substrate-free Hf0.5Zr0.5O2 film with a thickness of 6 cation layers, cut parallel to the (100) plane of the polar Pca21 crystal, polar axis c, Hf and Zr in alternating planes, 1×2 cell, bare, doped with 1 Mg for Hf and 1 O vacancy per 51 Å² cell, dopants in the outermost cation layer at the face with the lower vacuum level before doping by PBEsol on r2SCAN+rVV10 geometries (remark: not checked against measurements) => magnesium dissolution energy (rock-salt MgO in, monoclinic HfO2 out) 0.082 eV per Mg, Δ(ΔE_vac) on doping (higher minus lower vacuum-level face of the undoped film) 0.10 eV